r2SCAN+rVV10 run on CuYOSe [R-3m, #166] finished: net magnetic moment μ = 0.00 μB/atom
r2SCAN run on TiYSi [P4/nmm, #129] finished: net magnetic moment μ = 0.15 μB/atom